First-principles data

| compound | case | functional | remark | ΔE_seg for the lowest-energy segregation site, bulk HfO2 substitutional reference (negative = attractive) [eV] |
|---|---|---|---|---|
| F at an O site in the (101) twin boundary of the monoclinic HfO2 polymorph | charge number +1, interfacial solute concentration of one atom per 0.82 nm^2 | r²SCAN | not checked against measurements; no finite-size charge correction | -0.18 |